Simulation summary

Hf-Pd-In compound HfPdIn$_2$ (space group P4/mmm, no. 123), Ge dopant on an In site (Ge$_\text{In}$), site fraction 1/16 by WC (remark: doubtful: it includes the strain energy of another functional's geometry) → substitution energy E$_{sub}$ 0.08 eV
Cu$_3$FeSb$_4$Te$_4$ (space group Pm, no. 6) by HISS (remark: not the ground state) → magnetization M 0.25 Bohr magnetons per atom
Mn-Co-Cu-Ni compound Mn$_2$CoCu$_3$Ni$_2$ (space group Fmmm, no. 69) by PBEsol → ρ 8.830 g/cm^3, average distance from each atom to its closest neighbor 2.494 Å, unit-cell parameter a 6.896 Å, unit cell dimension b 7.212 Å, lattice constant c 7.213 Å, average nearest-neighbor distance around Co (CN = 12) 2.513 Å
Pt2CuAl (space group P4/mmm) by BEEF-vdW → DOS within ~0.4 eV of E$_F$ 0.228 states/eV per atom
scandium sulfide (Sc$_5$S$_7$) (space group C2/m, no. 12) by vdW-DF-cx → DOS within ~0.4 eV of E$_F$ 0.255 states/eV per atom
PtS$_2$Se$_2$Sn (space group Cm, no. 8), 2D sheet, 1L by PET-MAD-S 1.6+D3(BJ) (machine-learned potential) → formation energy per atom -0.40 eV atom⁻¹
Ni-Ag-In compound Ni$_2$AgIn (space group P$\bar{3}$m1, no. 164), Sn dopant on an In site (Sn$_\text{In}$) (6-fold site), site fraction 1/9 by HSEsol → DOS within ~0.4 eV of E$_F$ 0.410 states/eV per atom
Mg-Ru-Pt-Sn compound Mg$_3$Ru$_2$PtSn$_3$ (space group P$\bar{6}$2m, no. 189) by BEEF-vdW (remark: doubtful) → DOS within ~0.2 eV of E$_F$ 0.498 states/eV per atom
HfTiS4 (space group C2/m), sheet, 2 layers by r2SCAN+D3(BJ) → IP 6.39 eV
SnSiGe2 (space group P1) by r2SCAN → unit-cell parameter a 4.114 Å, unit cell dimension b 7.160 Å, lattice constant c 13.63 Å
Mg-Y-Pt compound Mg$_4$YPt$_2$ (space group P4$_2$/mnm, no. 136), (001) face, 11.1 Å thick by HSE06 → calculated electronic band gap 0.00 eV
gallium aluminum antimonide (Ga$_4$AlSb$_5$) (space group I$\bar{4}$, no. 82), (100) face, 14.5 Å thick by WC (remark: doubtful: it includes the strain energy of another functional's geometry) → specific surface energy 0.70 J m-2
C15 LuRh$_2$ (space group Fd$\bar{3}$m, no. 227), Ni dopant on a Rh site (Ni$_\text{Rh}$), site fraction 1/16 by PET-OMat-S (machine-learned potential) → substitution energy E$_{sub}$ 0.25 eV
potassium tin telluride (K$_2$Sn$_3$Te$_5$) (space group C2/m, no. 12), (010) face, 9.0 Å thick by r2SCAN → specific surface energy 0.25 J m-2
In$_6$S$_5$Se$_3$ (space group Cm, no. 8) by PBEsol → DOS within ~0.4 eV of E$_F$ 0.303 states/eV per atom, frequency of the highest optical mode at Γ in the computed cell 269.0 cm-1, ΔH$_{mix}$ relative to In$_3$S$_4$ (Fd$\bar{3}$m) and In$_3$Se$_4$ (Fd$\bar{3}$m) 4.752 meV per atom
MgZn6Te7 (space group R3m), neutral Zn vacancy (site 2 of 6), 42-atom cell, from the pure elements by r2SCAN → E$_f$ 2.77 eV
Zr-Ga compound Zr$_2$Ga (space group P6$_3$/mmc, no. 194), (10$\bar{1}$0) face, 12.5 Å thick by r2SCAN → electron work function 3.71 eV
Cu$_2$SSe$_2$Si(100) surface (space group Cmc2$_1$, no. 36), 5.7 Å thick by GW (G0W0@r2SCAN) → calculated electronic band gap 2.84 eV
cadmium tin sulfide (Cd$_4$SnS$_5$) (space group I4/mmm, no. 139), (100) face, 7.7 Å thick by r2SCAN → specific surface energy 0.49 J m-2
Bi$_2$PbPo$_4$ (space group R$\bar{3}$m, no. 166), 2D sheet, 1L by HSE06 → calculated electronic band gap 0.82 eV
Ti-V-Ir compound Ti$_2$V$_3$Ir (space group R$\bar{3}$m, no. 166) by PET-MAD-S 1.6 (machine-learned potential) → volume 15.1 A^3/atom
Se$_3$TeW$_2$ (space group P2/m, no. 10), 2D sheet, 1L by LDA → cleaving energy 0.32 J m-2
LiAlSe2 (lithium aluminum diselenide) (space group I-42d, #122), (110) face, slab thickness = 10.3 Å by HSE06 → electron affinity 3.13 eV
AlAsGaSb(100) surface (space group Pmm2, no. 25), 10.5 Å thick by HSE06 → specific surface energy 0.65 J m-2